* GaSe (gallium monoselenide), nanosheet, two layers, turned 180°, Se over a hollow: DFT (LDA) electron affinity 4.10 eV